Relaxed structures from a DFT study of Ga on As's site near the interface of HfO2 on GaAs(110)

They can include metastable forms and reference structures, such as a clean host or a free molecule. Learned potentials proposed many of the starting structures, and made any amorphous part.

A periodic cell (As47Ga49H4Hf39O78, charge +2, net moment 2 μB), relaxed in r2SCAN:
217
Lattice="11.3358 0 0 0 12.0234 0 -0.0142 0.5917 27.5038" pbc="T T T"
As 7.038 0.112 -0.001
Ga 8.193 2.269 0.099
As 1.247 0.109 0.305
As 6.889 4.37 0.292
Ga 2.819 2.048 0.438
As 1.321 4.038 0.44
Ga 8.685 10.373 0.474
Ga 8.493 6.162 0.622
As 7.33 8.319 0.647
Ga 2.65 10.15 0.571
As 1.287 8.079 0.724
Ga 2.619 6.028 0.799
Ga 5.835 0.191 2.193
As 9.806 2.18 2.196
Ga 0.006 0.235 2.391
As 4.297 2.128 2.425
Ga 11.295 4.09 2.446
Ga 5.653 4.183 2.41
As 4.304 10.247 2.368
As 4.315 6.216 2.501
Ga 5.694 8.247 2.49
As 9.944 6.146 2.558
As 9.953 10.258 2.552
Ga 11.243 8.206 2.69
Ga 8.504 2.167 4.29
As 1.429 0.219 4.421
As 7.071 0.183 4.351
Ga 2.896 2.171 4.43
As 1.46 4.171 4.403
As 7.074 4.16 4.421
Ga 2.866 10.246 4.389
Ga 2.853 6.203 4.474
Ga 8.463 6.168 4.487
As 1.461 8.222 4.547
As 7.098 8.209 4.487
Ga 8.486 10.233 4.488
As 9.921 2.2 6.33
Ga 0.006 0.203 6.421
Ga 5.682 0.18 6.365
Ga 0.008 4.195 6.362
Ga 5.675 4.193 6.429
As 9.932 6.208 6.45
As 4.252 10.222 6.42
As 4.273 2.187 6.488
As 4.278 6.205 6.475
Ga 0.021 8.211 6.52
Ga 5.674 8.222 6.46
As 9.939 10.217 6.474
Ga 8.524 2.193 8.345
Ga 2.747 2.208 8.408
As 1.428 4.248 8.367
As 7.103 4.198 8.426
Ga 2.849 10.232 8.43
As 7.121 12.2 8.358
As 1.396 0.188 8.478
Ga 2.874 6.225 8.475
Ga 8.528 6.219 8.451
As 1.448 8.215 8.506
As 7.098 8.225 8.461
Ga 8.564 10.187 8.497
Ga 4.391 2.179 10.32
As 9.969 2.211 10.329
Ga 0.039 4.205 10.348
Ga 5.713 4.338 10.447
As 9.937 6.196 10.449
Ga 5.757 12.111 10.38
As 4.246 6.271 10.518
Ga 0.072 8.152 10.529
Ga 5.686 8.261 10.452
As 4.198 10.228 10.468
As 10.004 10.171 10.505
Ga 0.015 12.222 10.524
As 7.319 12.178 12.23
Ga 8.513 2.29 12.256
As 1.544 4.219 12.289
As 7.064 4.218 12.447
Ga 8.419 6.249 12.365
As 7.035 8.248 12.463
Ga 8.613 10.105 12.512
Ga 2.752 10.2 12.501
As 1.452 8.122 12.574
As 1.323 12.195 12.647
Ga 3.006 6.182 12.669
Ga 2.692 2.157 12.877
Ga 5.692 12.009 13.936
As 10.031 2.361 14.191
Ga 0.007 4.514 14.15
As 9.684 6.248 14.414
Ga 11.192 8.197 14.442
As 4.141 10.207 14.429
As 4.435 2.09 14.466
Ga 5.727 4.235 14.528
Ga 5.67 8.251 14.526
As 9.783 10.182 14.691
Ga 11.07 12.233 14.675
As 4.306 6.209 14.761
H 8.999 2.484 15.29
O 1.206 5.088 15.388
O 6.472 11.666 15.607
H 6.627 8.489 15.73
O 7.029 4.138 15.941
O 0.406 8.028 16.32
O 0.068 0.731 16.516
Hf 4.382 11.905 16.649
Hf 8.332 5.643 16.761
Hf 1.556 6.251 16.846
O 8.666 7.885 17.217
O 9.048 3.833 17.321
O 3.076 1.215 17.4
O 6.523 6.304 17.433
Hf 10.247 9.061 17.362
Hf 7.256 11.636 17.397
O 5.849 1.208 17.454
O 2.744 10.761 17.5
Hf 6.921 2.884 17.62
O 3.222 7.485 17.637
O 8.522 1.328 17.665
Hf 10.384 2.356 17.682
O 2.877 4.918 17.717
O 5.082 3.79 17.828
O 5.377 10.518 17.797
O 8.991 10.666 17.811
O 0.185 5.516 18.01
Hf 4.633 5.941 18.031
Hf 1.295 12.199 18.059
O 1.08 2.466 18.204
Hf 3.205 3.017 18.389
Hf 3.701 9.285 18.504
O 0.072 10.42 18.687
O 8.706 5.961 18.764
Hf 7.409 7.581 18.95
O 10.807 0.933 19.137
O 10.64 7.931 19.059
O 5.272 7.768 19.236
O 7.256 11.799 19.487
Hf 10.546 5.921 19.648
Hf 9.333 11.685 19.626
O 7.154 3.222 19.655
O 10.419 3.461 19.677
O 2.155 9.063 19.874
O 7.709 9.291 19.882
O 1.946 0.684 19.971
O 4.344 2.141 20.029
O 4.926 5.229 19.978
O 2.248 3.749 20.057
O 4.202 10.368 20.233
Hf 0.169 9.145 20.392
Hf 0.724 2.406 20.456
Hf 6.279 10.482 20.654
O 7.244 6.831 20.839
Hf 8.772 3.393 20.941
O 8.936 1.248 20.979
Hf 5.529 3.445 20.972
O 0.671 6.386 21.033
O 10.143 10.596 21.103
Hf 3.494 0.582 21.247
O 9.409 5.282 21.232
Hf 5.254 6.782 21.287
O 3.285 7.062 21.453
Hf 2.26 5.162 21.565
O 5.431 12.111 21.611
O 10.046 8.034 21.692
Hf 3.128 9.16 21.76
O 5.296 8.819 21.883
O 0.166 1.273 22.097
O 0.884 3.694 22.122
O 7.216 4.337 22.119
O 4.112 4.289 22.24
O 1.142 8.913 22.247
O 7.533 10.849 22.342
O 2.894 1.871 22.58
Hf 8.18 6.26 22.589
O 3.057 11.061 22.581
O 5.931 2.315 22.713
Hf 9.195 9.57 22.752
Hf 9.664 0.891 22.878
O 9.318 2.987 22.862
Hf 0.198 7.243 23.076
O 5.872 6.498 23.197
O 7.744 8.26 23.349
O 1.773 5.886 23.386
Hf 6.257 12.27 23.412
O 9.993 6.043 23.623
Hf 0.94 2.415 23.762
O 10.027 11.137 23.811
Hf 5.806 8.649 23.924
O 3.535 8.805 23.942
Hf 4.221 3.044 23.963
Hf 7.591 3.181 24.016
O 7.907 1.133 24.059
O 10.253 8.592 24.192
O 5.533 10.602 24.309
O 4.589 0.961 24.496
O 7.81 5.32 24.49
O 10.706 1.447 24.625
Hf 3.411 11.393 24.57
O 1.714 12.447 24.677
O 2.427 3.209 24.849
O 4.002 5.045 24.786
O 0.181 4.216 24.906
O 5.914 3.529 25.025
Hf 5.812 5.683 25.205
O 0.882 7.271 25.178
Hf 2.03 5.25 25.293
O 0.958 9.871 25.339
Hf 9.813 5.083 25.386
Hf 11.298 11.667 25.403
O 5.681 7.622 25.575
Hf 2.554 8.535 25.665
O 8.809 3.367 25.796
Hf 10.731 8.572 26.095
O 3.415 10.311 26.319
O 3.111 6.767 26.433
O 9.735 6.779 26.577
O 10.006 10.429 26.612
H 3.892 2.62 26.82
H 6.408 8.877 26.96

A periodic cell (As47Ga49H4Hf39O78, charge +1, net moment 1 μB), relaxed in r2SCAN:
217
Lattice="11.3358 0 0 0 12.0234 0 -0.0142 0.5917 27.5038" pbc="T T T"
Ga 8.205 2.273 0.105
As 1.247 0.115 0.298
As 6.898 4.377 0.283
Ga 2.827 2.055 0.422
As 1.317 4.046 0.428
Ga 8.69 10.383 0.476
Ga 8.493 6.175 0.617
As 7.332 8.332 0.641
Ga 2.652 10.159 0.569
As 1.29 8.085 0.718
Ga 2.621 6.032 0.795
Ga 5.841 0.201 2.195
As 9.812 2.188 2.192
Ga 0.016 0.244 2.395
As 4.297 2.135 2.4
Ga 11.298 4.102 2.445
Ga 5.655 4.188 2.399
As 4.304 10.26 2.363
As 4.321 6.223 2.49
As 9.944 6.159 2.55
Ga 5.691 8.261 2.485
As 9.959 10.269 2.549
Ga 11.248 8.217 2.689
Ga 8.508 2.17 4.291
As 1.436 0.233 4.418
As 7.069 0.191 4.356
Ga 2.914 2.183 4.419
As 1.46 4.176 4.389
As 7.083 4.169 4.403
Ga 2.871 10.262 4.393
Ga 2.853 6.209 4.463
Ga 8.452 6.19 4.475
As 1.471 8.231 4.541
As 7.096 8.229 4.479
Ga 8.497 10.25 4.493
As 9.929 2.204 6.322
Ga 11.331 4.218 6.348
Ga 0.034 0.221 6.442
Ga 5.685 0.202 6.384
Ga 5.656 4.19 6.392
As 9.929 6.226 6.422
As 4.255 10.236 6.425
As 4.261 2.195 6.454
As 4.283 6.215 6.461
Ga 0.027 8.227 6.513
Ga 5.675 8.237 6.458
As 9.958 10.231 6.473
Ga 8.545 2.159 8.349
As 1.403 4.261 8.331
As 7.124 4.179 8.373
Ga 2.846 6.23 8.439
Ga 8.538 6.229 8.435
Ga 2.849 10.262 8.441
As 7.129 12.183 8.374
As 1.445 0.248 8.484
Ga 2.844 2.317 8.458
As 1.454 8.234 8.505
As 7.1 8.225 8.458
Ga 8.57 10.198 8.491
As 9.997 2.21 10.324
Ga 0.069 4.214 10.351
Ga 5.86 4.52 10.397
As 9.934 6.185 10.446
Ga 5.67 8.27 10.445
Ga 5.775 12.196 10.415
Ga 4.094 1.927 10.497
As 4.206 6.25 10.509
Ga 0.067 8.153 10.527
As 4.215 10.244 10.471
As 10.014 10.173 10.506
Ga 0.049 12.217 10.528
Ga 8.539 2.246 12.246
As 1.526 4.177 12.322
As 7.341 12.147 12.258
Ga 8.396 6.219 12.354
As 7.033 4.145 12.456
As 7.03 8.228 12.454
Ga 8.62 10.088 12.517
Ga 2.748 10.207 12.5
As 1.459 8.115 12.572
Ga 2.862 2.13 12.704
Ga 2.966 6.142 12.686
As 1.346 12.216 12.659
Ga 5.695 12.067 13.952
As 10.029 2.343 14.208
Ga 11.327 4.503 14.151
As 9.664 6.235 14.412
Ga 11.189 8.182 14.434
As 4.158 10.222 14.42
Ga 5.665 8.253 14.516
As 4.379 2.064 14.582
Ga 5.681 4.181 14.563
As 9.794 10.171 14.702
Ga 11.099 12.217 14.664
As 4.307 6.199 14.758
H 8.964 2.429 15.279
O 1.183 5.08 15.399
O 6.49 11.663 15.614
H 6.627 8.47 15.722
O 7.027 4.128 15.948
O 0.404 8.007 16.32
O 0.076 0.718 16.522
Hf 4.381 11.911 16.645
Hf 8.328 5.626 16.752
Hf 1.56 6.246 16.842
O 8.665 7.885 17.219
O 9.055 3.821 17.316
O 6.525 6.299 17.433
Hf 10.247 9.057 17.35
Hf 7.249 11.618 17.402
O 3.083 1.193 17.452
O 5.859 1.194 17.478
O 2.743 10.748 17.493
Hf 6.928 2.869 17.626
O 3.229 7.481 17.638
O 8.533 1.315 17.686
Hf 10.39 2.342 17.669
O 2.886 4.911 17.712
O 5.092 3.783 17.843
O 5.383 10.507 17.797
O 8.991 10.656 17.82
O 0.206 5.511 18.027
Hf 4.636 5.938 18.027
Hf 1.299 12.188 18.066
O 1.085 2.464 18.206
Hf 3.211 3.015 18.391
Hf 3.706 9.284 18.496
O 0.077 10.415 18.683
O 8.711 5.953 18.757
Hf 7.415 7.575 18.944
O 10.815 0.933 19.141
O 10.641 7.928 19.057
O 5.276 7.761 19.237
O 7.259 11.795 19.5
Hf 10.549 5.921 19.646
Hf 9.334 11.691 19.62
O 7.158 3.22 19.66
O 10.421 3.46 19.678
O 2.158 9.06 19.872
O 7.702 9.28 19.887
O 1.94 0.674 19.985
O 4.347 2.138 20.039
O 4.923 5.227 19.982
O 2.255 3.747 20.058
O 4.203 10.366 20.231
Hf 0.725 2.406 20.45
Hf 0.17 9.144 20.384
Hf 6.28 10.478 20.655
O 7.248 6.822 20.835
Hf 8.777 3.392 20.94
O 8.936 1.249 20.98
Hf 5.532 3.445 20.974
O 0.674 6.386 21.035
O 10.142 10.596 21.096
Hf 3.495 0.583 21.249
O 9.413 5.281 21.234
Hf 5.258 6.784 21.281
O 3.289 7.062 21.453
Hf 2.264 5.162 21.563
O 5.429 12.105 21.618
O 10.047 8.033 21.689
Hf 3.13 9.159 21.755
O 5.297 8.819 21.883
O 0.166 1.276 22.095
O 0.886 3.696 22.118
O 7.22 4.335 22.121
O 4.114 4.285 22.245
O 1.143 8.914 22.243
O 7.536 10.848 22.346
O 2.895 1.869 22.583
Hf 8.183 6.259 22.587
O 3.057 11.057 22.581
O 5.933 2.313 22.714
Hf 9.198 9.571 22.748
Hf 9.666 0.89 22.876
O 9.323 2.988 22.862
Hf 0.202 7.244 23.072
O 5.875 6.498 23.193
O 7.746 8.26 23.346
O 1.777 5.887 23.384
Hf 6.26 12.268 23.414
O 9.995 6.046 23.623
Hf 0.939 2.42 23.756
O 10.031 11.138 23.808
Hf 5.808 8.648 23.922
O 3.538 8.803 23.94
Hf 4.224 3.043 23.966
Hf 7.598 3.18 24.016
O 7.911 1.134 24.058
O 10.258 8.595 24.188
O 5.535 10.6 24.31
O 4.591 0.959 24.497
O 7.814 5.321 24.489
O 10.707 1.448 24.623
Hf 3.41 11.394 24.568
O 1.717 12.451 24.674
O 2.425 3.216 24.839
O 4.007 5.044 24.79
O 0.182 4.219 24.899
O 5.92 3.529 25.023
Hf 5.818 5.682 25.205
O 0.886 7.275 25.173
Hf 2.033 5.253 25.292
O 0.963 9.877 25.33
Hf 9.817 5.086 25.386
Hf 11.302 11.671 25.404
O 5.687 7.621 25.573
Hf 2.556 8.538 25.665
O 8.816 3.369 25.792
Hf 10.735 8.577 26.092
O 3.419 10.314 26.315
O 3.115 6.771 26.426
O 9.738 6.788 26.569
O 10.01 10.432 26.607
H 3.879 2.628 26.783
H 6.413 8.905 26.952
As 7.029 0.712 27.499

A periodic cell (As47Ga49H4Hf39O78), relaxed in r2SCAN:
217
Lattice="11.3358 0 0 0 12.0234 0 -0.0142 0.5917 27.5038" pbc="T T T"
Ga 8.22 2.273 0.104
As 1.257 0.113 0.296
As 6.91 4.378 0.277
Ga 2.842 2.052 0.411
As 1.33 4.045 0.425
Ga 8.702 10.383 0.478
Ga 8.506 6.174 0.62
As 7.344 8.331 0.641
Ga 2.663 10.158 0.569
As 1.299 8.084 0.713
Ga 2.634 6.032 0.793
Ga 5.858 0.196 2.189
As 9.826 2.186 2.189
Ga 0.031 0.241 2.398
As 4.311 2.13 2.383
Ga 11.314 4.099 2.449
Ga 5.671 4.184 2.396
As 4.317 10.256 2.362
As 4.334 6.217 2.488
Ga 5.704 8.257 2.489
As 9.972 10.264 2.546
As 9.958 6.155 2.55
Ga 11.264 8.213 2.691
As 7.085 0.183 4.345
Ga 8.523 2.164 4.294
As 1.448 0.229 4.419
Ga 2.933 2.176 4.406
As 1.474 4.168 4.393
As 7.096 4.165 4.4
Ga 2.885 10.258 4.398
Ga 2.868 6.2 4.466
Ga 8.468 6.184 4.481
As 1.488 8.222 4.538
As 7.107 8.224 4.483
Ga 8.513 10.243 4.496
As 9.944 2.198 6.322
Ga 5.703 0.197 6.376
As 4.272 2.185 6.43
Ga 0.017 4.208 6.366
Ga 5.667 4.179 6.393
As 9.943 6.216 6.427
As 4.262 10.233 6.43
Ga 0.052 0.215 6.458
As 4.29 6.206 6.466
Ga 0.042 8.216 6.513
Ga 5.679 8.232 6.465
As 9.979 10.218 6.469
Ga 8.554 2.147 8.349
As 1.425 4.234 8.346
As 7.132 4.171 8.372
Ga 2.843 6.217 8.448
Ga 8.539 6.221 8.439
As 7.158 12.16 8.352
As 1.459 0.257 8.496
Ga 2.916 2.304 8.469
As 1.459 8.226 8.508
As 7.101 8.217 8.464
Ga 8.587 10.185 8.484
Ga 2.848 10.262 8.454
As 9.999 2.207 10.329
Ga 5.766 0.23 10.353
Ga 0.082 4.208 10.369
Ga 5.839 4.484 10.388
As 9.933 6.176 10.449
Ga 5.648 8.271 10.447
Ga 4.084 1.94 10.542
As 4.199 6.232 10.518
Ga 0.062 8.152 10.532
As 10.017 10.172 10.511
As 4.219 10.262 10.474
Ga 0.059 12.217 10.55
Ga 8.53 2.231 12.247
As 7.316 12.145 12.237
Ga 8.374 6.209 12.35
As 1.487 4.156 12.368
As 7.018 8.224 12.449
As 7.016 4.13 12.457
Ga 8.598 10.099 12.512
Ga 2.737 10.229 12.506
Ga 2.92 2.132 12.632
As 1.459 8.124 12.576
Ga 2.929 6.121 12.693
As 1.344 12.241 12.689
Ga 5.68 12.122 13.945
As 9.999 2.335 14.231
Ga 11.281 4.514 14.16
As 9.63 6.253 14.421
Ga 11.174 8.192 14.427
As 4.165 10.238 14.415
Ga 5.649 8.254 14.51
As 4.329 2.052 14.645
Ga 5.653 4.145 14.57
As 9.77 10.17 14.712
Ga 11.093 12.206 14.652
As 4.297 6.19 14.759
H 8.896 2.39 15.266
O 1.139 5.069 15.424
O 6.497 11.688 15.606
H 6.613 8.462 15.719
O 7.016 4.127 15.958
O 0.398 8.004 16.321
O 0.074 0.711 16.529
Hf 4.373 11.936 16.633
Hf 8.318 5.617 16.744
Hf 1.558 6.251 16.834
O 8.656 7.896 17.225
O 9.054 3.817 17.315
Hf 10.239 9.064 17.338
O 6.522 6.304 17.436
Hf 7.235 11.608 17.393
O 3.083 1.181 17.502
O 5.861 1.19 17.498
O 2.733 10.748 17.484
Hf 10.39 2.333 17.649
Hf 6.927 2.864 17.628
O 3.233 7.489 17.638
O 8.536 1.309 17.703
O 2.889 4.915 17.706
O 5.383 10.505 17.784
O 8.983 10.656 17.827
O 5.097 3.785 17.862
Hf 4.633 5.945 18.02
O 0.228 5.523 18.052
Hf 1.295 12.187 18.07
O 1.082 2.469 18.207
Hf 3.212 3.022 18.387
Hf 3.707 9.297 18.481
O 0.073 10.421 18.68
O 8.712 5.953 18.752
Hf 7.418 7.576 18.937
O 10.813 0.942 19.144
O 10.635 7.937 19.058
O 5.276 7.763 19.239
O 7.253 11.797 19.503
Hf 10.546 5.933 19.647
Hf 9.325 11.703 19.609
O 7.158 3.225 19.664
O 10.419 3.468 19.68
O 2.155 9.069 19.867
O 7.695 9.278 19.896
O 1.926 0.671 19.999
O 4.344 2.142 20.049
O 4.911 5.232 19.988
O 2.257 3.75 20.055
O 4.202 10.373 20.223
Hf 0.721 2.412 20.44
Hf 0.166 9.156 20.376
Hf 6.278 10.483 20.654
O 7.249 6.82 20.833
Hf 8.779 3.397 20.936
O 8.929 1.257 20.982
Hf 5.53 3.453 20.972
O 0.672 6.389 21.042
O 10.134 10.605 21.09
Hf 3.491 0.589 21.247
O 9.411 5.287 21.237
Hf 5.259 6.796 21.271
O 3.287 7.068 21.454
Hf 2.267 5.165 21.559
O 5.424 12.105 21.624
O 10.045 8.038 21.686
Hf 3.126 9.165 21.745
O 5.293 8.827 21.881
O 0.162 1.283 22.092
O 0.889 3.7 22.115
O 7.219 4.338 22.124
O 4.109 4.281 22.25
O 1.141 8.922 22.238
O 7.535 10.854 22.349
O 2.894 1.869 22.589
Hf 8.181 6.263 22.585
O 3.055 11.058 22.578
O 5.933 2.316 22.714
Hf 9.197 9.576 22.742
Hf 9.665 0.894 22.871
O 9.325 2.993 22.861
Hf 0.204 7.248 23.065
O 5.872 6.504 23.189
O 7.745 8.266 23.343
O 1.78 5.89 23.381
Hf 6.26 12.271 23.414
O 9.995 6.054 23.622
Hf 0.939 2.423 23.75
O 10.033 11.142 23.804
Hf 5.805 8.65 23.919
O 3.539 8.807 23.938
Hf 4.224 3.043 23.968
Hf 7.598 3.184 24.011
O 7.913 1.138 24.056
O 10.258 8.601 24.185
O 5.536 10.602 24.31
O 4.592 0.96 24.499
O 7.814 5.326 24.486
O 10.71 1.451 24.621
Hf 3.411 11.393 24.564
O 1.72 12.454 24.671
O 2.422 3.221 24.835
O 4.009 5.044 24.792
O 0.181 4.224 24.896
O 5.923 3.533 25.022
Hf 5.821 5.685 25.202
O 0.889 7.279 25.168
Hf 2.035 5.256 25.289
O 0.968 9.881 25.324
Hf 9.817 5.09 25.382
Hf 11.306 11.675 25.4
O 5.691 7.624 25.571
Hf 2.559 8.54 25.663
O 8.82 3.371 25.785
Hf 10.74 8.58 26.087
O 3.425 10.315 26.311
O 3.121 6.773 26.421
O 9.746 6.791 26.566
O 10.018 10.434 26.603
H 3.881 2.623 26.759
H 6.428 8.9 26.95
As 7.045 0.711 27.491

A periodic cell (As47Ga49H4Hf39O78, charge -2), relaxed in r2SCAN:
217
Lattice="11.3358 0 0 0 12.0234 0 -0.0142 0.5917 27.5038" pbc="T T T"
Ga 8.227 2.277 0.117
As 1.24 0.109 0.296
As 6.903 4.378 0.278
Ga 2.829 2.052 0.418
As 1.304 4.045 0.415
Ga 8.697 10.383 0.485
Ga 8.5 6.175 0.626
As 7.333 8.331 0.647
Ga 2.656 10.16 0.576
As 1.286 8.085 0.709
Ga 2.617 6.028 0.797
Ga 5.848 0.194 2.198
As 9.814 2.183 2.199
Ga 0.021 0.233 2.411
As 4.291 2.122 2.39
Ga 5.66 4.174 2.413
As 4.304 10.251 2.368
Ga 11.308 4.094 2.469
As 4.309 6.203 2.496
Ga 5.681 8.242 2.5
As 9.941 6.147 2.559
As 9.957 10.255 2.554
Ga 11.254 8.204 2.704
Ga 8.505 2.161 4.319
As 1.427 0.22 4.428
As 7.065 0.173 4.351
Ga 2.932 2.163 4.443
As 7.064 4.15 4.423
As 1.459 4.152 4.413
Ga 2.869 10.25 4.42
Ga 2.858 6.181 4.503
Ga 8.451 6.163 4.507
As 1.477 8.21 4.548
As 7.074 8.199 4.493
Ga 8.476 10.217 4.503
As 9.919 2.184 6.34
Ga 5.681 0.195 6.401
Ga 0.004 4.192 6.408
As 9.921 6.198 6.449
As 4.244 10.22 6.447
Ga 11.329 0.174 6.458
As 4.237 2.169 6.478
Ga 5.674 4.151 6.475
As 4.269 6.175 6.503
Ga 0.018 8.191 6.527
Ga 5.652 8.207 6.499
As 9.934 10.179 6.464
Ga 8.49 2.185 8.363
As 1.428 4.178 8.37
As 7.123 12.166 8.377
As 1.376 0.192 8.466
As 7.089 4.196 8.469
Ga 2.845 6.172 8.531
Ga 8.497 6.187 8.457
As 1.44 8.182 8.512
As 7.079 8.203 8.489
Ga 2.807 10.231 8.476
Ga 8.538 10.184 8.492
Ga 2.863 2.167 8.562
Ga 5.623 0.256 10.34
As 9.96 2.207 10.345
Ga 0.059 4.201 10.379
Ga 4.213 2.154 10.508
Ga 5.559 4.098 10.45
As 4.275 6.2 10.533
As 9.915 6.175 10.46
Ga 0.036 8.145 10.534
Ga 5.591 8.242 10.466
As 4.206 10.234 10.471
As 9.978 10.16 10.519
Ga 0.014 12.21 10.545
As 7.276 12.168 12.2
Ga 8.472 2.272 12.265
As 1.479 4.142 12.372
As 7.025 4.208 12.44
Ga 8.366 6.217 12.374
Ga 2.954 2.107 12.534
As 7 8.232 12.461
Ga 8.547 10.125 12.516
Ga 2.725 10.231 12.478
Ga 2.937 6.117 12.628
As 1.454 8.121 12.573
As 1.342 12.246 12.667
Ga 5.668 12.132 13.924
As 9.99 2.325 14.245
Ga 11.271 4.513 14.153
As 9.643 6.277 14.436
Ga 11.183 8.202 14.419
As 4.143 10.246 14.411
Ga 5.687 4.143 14.516
Ga 5.622 8.248 14.512
As 4.319 2.059 14.633
Ga 11.109 12.197 14.611
As 9.771 10.17 14.718
As 4.274 6.173 14.761
H 8.887 2.347 15.285
O 1.099 5.018 15.471
O 6.5 11.69 15.597
H 6.56 8.473 15.746
O 7.027 4.137 15.976
O 0.426 8.013 16.334
O 0.093 0.705 16.525
Hf 4.383 11.957 16.594
Hf 8.334 5.608 16.726
Hf 1.584 6.256 16.804
O 8.666 7.922 17.23
O 9.089 3.823 17.308
Hf 10.252 9.081 17.312
O 6.544 6.317 17.442
Hf 7.234 11.606 17.378
O 3.103 1.186 17.512
O 5.882 1.196 17.492
O 2.739 10.758 17.474
Hf 10.411 2.323 17.597
Hf 6.944 2.87 17.621
O 3.258 7.505 17.639
O 8.556 1.31 17.709
O 2.913 4.923 17.698
O 5.393 10.517 17.78
O 8.987 10.664 17.834
O 5.118 3.789 17.88
Hf 4.65 5.96 17.998
O 0.296 5.563 18.092
Hf 1.312 12.197 18.06
O 1.096 2.484 18.197
Hf 3.229 3.034 18.375
Hf 3.721 9.317 18.464
O 8.736 5.96 18.741
O 0.082 10.44 18.676
Hf 7.444 7.583 18.923
O 10.828 0.965 19.134
O 10.637 7.958 19.061
O 5.295 7.777 19.24
O 7.262 11.809 19.501
Hf 10.562 5.952 19.644
Hf 9.337 11.727 19.588
O 7.175 3.239 19.663
O 10.438 3.495 19.686
O 2.163 9.084 19.861
O 7.698 9.281 19.906
O 1.935 0.681 19.998
O 2.275 3.759 20.05
O 4.916 5.246 19.989
O 4.358 2.148 20.054
O 4.209 10.387 20.216
Hf 0.729 2.43 20.42
Hf 0.171 9.178 20.363
Hf 6.287 10.496 20.641
O 7.265 6.824 20.827
Hf 8.797 3.412 20.926
O 8.937 1.274 20.974
Hf 5.542 3.469 20.963
O 0.681 6.397 21.057
O 10.135 10.626 21.082
Hf 3.499 0.599 21.24
O 9.421 5.304 21.242
Hf 5.274 6.82 21.249
O 3.299 7.079 21.453
Hf 2.283 5.175 21.554
O 5.429 12.109 21.627
O 10.053 8.052 21.682
Hf 3.13 9.175 21.733
O 5.296 8.844 21.881
O 0.17 1.296 22.078
O 0.906 3.71 22.108
O 7.23 4.345 22.124
O 1.146 8.934 22.232
O 4.114 4.278 22.252
O 7.543 10.868 22.345
O 2.9 1.871 22.59
Hf 8.187 6.272 22.581
O 3.061 11.065 22.572
O 5.942 2.321 22.709
Hf 9.202 9.588 22.733
Hf 9.676 0.901 22.856
O 9.338 3.001 22.855
Hf 0.212 7.257 23.059
O 5.879 6.514 23.177
O 7.748 8.279 23.34
O 1.796 5.9 23.381
Hf 6.27 12.277 23.412
O 10.002 6.067 23.625
Hf 0.95 2.429 23.736
O 10.04 11.151 23.795
Hf 5.806 8.653 23.914
O 3.539 8.825 23.943
O 7.925 1.145 24.047
Hf 4.234 3.045 23.964
Hf 7.612 3.19 24.005
O 10.262 8.613 24.177
O 5.548 10.606 24.31
O 4.598 0.96 24.494
O 7.822 5.333 24.484
O 10.721 1.456 24.609
Hf 3.418 11.389 24.559
O 1.728 12.452 24.666
O 2.429 3.226 24.826
O 4.018 5.045 24.797
O 0.188 4.229 24.88
O 5.933 3.535 25.015
Hf 5.832 5.686 25.2
O 0.888 7.285 25.163
Hf 2.041 5.26 25.287
O 0.967 9.886 25.32
Hf 9.827 5.095 25.383
Hf 11.31 11.681 25.398
O 5.691 7.624 25.565
Hf 2.554 8.546 25.669
O 8.828 3.379 25.781
Hf 10.734 8.585 26.083
O 3.424 10.321 26.311
O 3.116 6.777 26.419
O 9.741 6.8 26.561
O 10.012 10.439 26.592
H 3.861 2.619 26.757
H 6.425 8.906 26.951
As 7.044 0.714 27.491
